DFT results

- LiAu3 in Pm-3m, (111) surface, 4.6 Å film: RPBE+D3 workfunction 4.39 eV
- HfSSe, I substituting for Se (site 1 of 3) in a sheet, 1 in 9: LDA (remark: doubtful) workfunction 5.29 eV
- CoCu in P-6m2, (11-20) face, thickness t = 7.4 Å: PBE workfunction 3.85 eV
- SnP, (100) film, roughly 12 Å in thickness, outermost Sn sites occupied by In: rev-vdW-DF2 workfunction 4.77 eV
- Ni in Fm-3m, (311) surface, 5.2 Å film: LDA workfunction 5.04 eV [measured: Ni (fcc, Fm-3m): work function 5.15 eV]
- HfTiSi4 in F222, (110) surface, 6.4 Å film: RPBE (remark: doubtful) workfunction 3.73 eV
- rock-salt TiN, (001) face, thickness t = 10.6 Å: PBE workfunction 2.90 eV [measured: TiN (Fm-3m): work function 4.7 eV]
- ThCr2Si2-type BaNi2As2, (100) face, thickness t = 8.2 Å: PBEsol workfunction 3.70 eV
- Sn2AsI in R-3m, (11-20) face, thickness t = 6.4 Å: RPBE workfunction 4.01 eV
- AlCu, (001) film, thickness t ≈ 13 Å (ordered-cell indices), Ag substitution at the outermost Cu sites: LDA workfunction 4.44 eV
- PtSb2 in P-3m1, (10-10) face, thickness t = 3.5 Å: optB88-vdW workfunction 4.93 eV
- CdSiSeTe2 in R3m, sheet, 1 layer: rev-vdW-DF2 (remark: doubtful) workfunction 4.85 eV
- C54 TiGe2 in Fddd, (001) surface, 11.0 Å film: r2SCAN workfunction 4.16 eV
- NbReSi4 in C2/m, (100) face, thickness t = 11.9 Å: PBE workfunction 5.05 eV
- MoGeSi in I4mm, (110) face, thickness t = 6.9 Å: vdW-DF-C09 workfunction 4.20 eV
- sudburyite (PdSb) in P6_3/mmc, (10-10) face, thickness t = 14.1 Å: LDA workfunction 4.83 eV
- RhIrO4 in Cmmm, (010) face, thickness t = 9.7 Å: PBE workfunction 6.22 eV
- tetrataenite (NiFe), (110) face, thickness t = 3.5 Å: LDA workfunction 4.71 eV
- WMoO6 in Amm2, sheet, 2 layers: LDA (remark: doubtful) workfunction 8.96 eV
- β-MoSi2 in P6_222, (0001) face, thickness t = 8.8 Å: PBE workfunction 4.17 eV [measured: MoSi2 (I4/mmm): work function 4.73 eV]
- rhombohedral Sb in R-3m, (0001) surface, 11.1 Å film: PW91+SOC (remark: doubtful) workfunction 4.41 eV [measured: Sb (rhombohedral, R-3m): work function 4.55 eV]
- face-centered cubic Ag, (001) face, thickness t = 10.1 Å: PBEsol workfunction 4.32 eV [measured: work function 4.64 eV (fcc, single crystal, (001) face)]
- CoNiCu in Imm2, (010) surface, 8.8 Å film: PBEsol workfunction 4.93 eV
- NbH in I4/mmm, (001) surface, 11.8 Å film: PBEsol workfunction 3.79 eV